rev-vdW-DF2 gives Nb in place of one Si atom 4.2 Å below the Si-terminated MnP-type RhSi(011) surface (axes b < a < c) (remark: this method missed its lab check on pure metals; a whole plane shifted sideways, so it may depend on the slab's size) an energy to replace one silicon atom with niobium using the elemental solids as reservoirs of 2.15 eV.

r2SCAN+rVV10 on rescaled rev-vdW-DF2 geometries gives Sb in place of one Ti atom 4.2 Å below the TiN(100) surface (remark: the same calculation in rev-vdW-DF2 missed its lab check on pure metals) an E_form(Sb_Ti) with respect to SbH3(g) − 3/2 H2(g) and solid Ti of 7.17 eV.

rev-vdW-DF2 predicts that a single S_Si defect 0.4 Å beneath the Si-terminated ZrSi2(021) surface (c shortest, b longest axis (c < a < b)) (remark: this method missed its lab check on pure metals) has a substitution energy of S for Si (S referenced to gas-phase H2S minus H2, Si to solid Si) of -1.69 eV and an E_seg (vs. equivalent site 5.3 Å deep, negative when this site is preferred) of -1.55 eV.

BEEF-vdW on rescaled rev-vdW-DF2 geometries gives a single iodine atom substituted into the ruthenium lattice 0.3 Å beneath the (10-11) face (I moves off-site on relaxation) (remark: the same calculation in rev-vdW-DF2 missed its lab check on pure metals) an incorporation energy of I in place of Ru (I supplied by gaseous HI minus ½ H2, displaced atom going to crystalline Ru) of -1.08 eV and an E_seg (vs. equivalent site 4.4 Å deep, negative when this site is preferred) of -4.67 eV.

BEEF-vdW on rescaled rev-vdW-DF2 geometries gives In-substituted hexagonal MoSi2(10-11) (one Mo site, 1.2 Å below the Si-terminated surface) (In moves off-site on relaxation) (remark: the same calculation in rev-vdW-DF2 missed its lab check on pure metals) an E_form(In_Mo) with respect to InH3(g) − 3/2 H2(g) and solid Mo of -0.46 eV and an E_seg (vs. equivalent site 4.6 Å deep, negative when this site is preferred) of -3.28 eV.

r2SCAN predicts that substitutional Re on the W site in amorphous W39Si23N38 (site-averaged) (remark: not checked against measurements; a learned potential made the glass) has a site-substitution energy against elemental bulk Re and W of 0.32 eV.

rev-vdW-DF2 predicts that one rhodium atom incorporated on the silicon sublattice of Ti5Si3 at 2.6 Å below the Si/Ti-terminated (0001) face (remark: this method missed its lab check on pure metals) has an energy to replace one silicon atom with rhodium using the elemental solids as reservoirs of 0.77 eV and an E_seg (vs. equivalent site 5.1 Å deep, negative when this site is preferred) of -0.35 eV.

r2SCAN gives substitutional Li on the Mo site in amorphous MoN (site-averaged) (remark: not checked against measurements; a learned potential made the glass) a site-substitution energy against elemental bulk Li and Mo of -0.33 eV.

rev-vdW-DF2 predicts that Al/Rh-terminated RhAl(110) with one Rh atom 0.2 Å below the surface replaced by Sc (remark: this method missed its lab check on pure metals) has an energy to replace one rhodium atom with scandium using the elemental solids as reservoirs of 0.77 eV and an E_seg (vs. equivalent site 4.3 Å deep, negative when this site is preferred) of -1.50 eV.

BEEF-vdW on rescaled rev-vdW-DF2 geometries predicts that a single Rh_Si defect 2.7 Å beneath the Si-terminated IrSi(011) surface (crystal axes b, a, c in order of increasing length) (remark: the same calculation in rev-vdW-DF2 missed its lab check on pure metals; a whole plane shifted sideways, so it may depend on the slab's size) has an energy to replace one silicon atom with rhodium using the elemental solids as reservoirs of 3.24 eV.

RPBE on rescaled rev-vdW-DF2 geometries predicts that one boron atom incorporated on the nickel sublattice of NiAl at 4.3 Å below the aluminum-terminated (100) face (remark: the same calculation in rev-vdW-DF2 missed its lab check on pure metals; the clean slab may be magnetic) has an E_f(B_Ni) vs. BH3(g) − 3/2 H2(g) and FM solid Ni of 2.01 eV.

rev-vdW-DF2 gives a single S-for-Si substitution 0.5 Å deep in the Si/Ti-terminated C54-TiSi2(131) slab (crystal axes a, b, c in order of increasing length) (remark: this method missed its lab check on pure metals; run without spin, though it may be magnetic) a substitution energy of S for Si (S referenced to gas-phase H2S minus H2, Si to solid Si) of -0.98 eV and an E_seg (vs. equivalent site 4.6 Å deep, negative when this site is preferred) of -0.57 eV.

rev-vdW-DF2 predicts that a single Rh_Si defect 3.1 Å beneath the Si-terminated PtSi(011) surface (crystal axes b, a, c in order of increasing length) (remark: this method missed its lab check on pure metals) has an energy to replace one silicon atom with rhodium using the elemental solids as reservoirs of 1.53 eV and an E_seg (vs. equivalent site 5.1 Å deep, negative when this site is preferred) of -0.11 eV.

BEEF-vdW on rescaled rev-vdW-DF2 geometries predicts that a single rhodium atom substituted into the palladium lattice 3.9 Å beneath the (100) face (remark: the same calculation in rev-vdW-DF2 missed its lab check on pure metals) has an energy to replace one palladium atom with rhodium using the elemental solids as reservoirs of 0.28 eV.

RPBE on r2SCAN geometries predicts that substitutional Nb on the Ti site in amorphous Ti35Al15N50 (site-averaged) (remark: not checked against measurements; a learned potential made the glass) has a site-substitution energy against elemental bulk Nb and Ti of 1.16 eV.

RPBE on r2SCAN geometries predicts that In on Ta's site in amorphous TaB2 (mean over sites) (remark: not checked against measurements; a learned potential made the glass) has a site-substitution energy against elemental bulk In and Ta of 4.02 eV.

PBEsol on r2SCAN geometries gives substitutional Re on the Ta site in amorphous Ta50Si20N30 (site-averaged) (remark: not checked against measurements; a learned potential made the glass) a site-substitution energy against elemental bulk Re and Ta of 1.35 eV.

r2SCAN predicts that Ge on Ta's site in amorphous Ta75Si25 (mean over sites) (remark: not checked against measurements; a learned potential made the glass) has a site-substitution energy against elemental bulk Ge and Ta of 0.46 eV.

PBEsol on r2SCAN geometries predicts that substitutional Ta on the W site in amorphous W64B20N16 (site-averaged) (remark: not checked against measurements; a learned potential made the glass) has a site-substitution energy against elemental bulk Ta and W of -0.51 eV.

RPBE on r2SCAN geometries gives substitutional Ti on the Ru site in amorphous Ru50Zr50 (site-averaged) (remark: not checked against measurements; a learned potential made the glass) a site-substitution energy against elemental bulk Ti and Ru of 0.46 eV.

rev-vdW-DF2 gives one iodine atom incorporated on the silicon sublattice of TiSi at 5.0 Å below the Si/Ti-terminated (210) face (a > c > b) (remark: this method missed its lab check on pure metals) an incorporation energy of I in place of Si (I supplied by gaseous HI minus ½ H2, displaced atom going to crystalline Si) of 3.61 eV.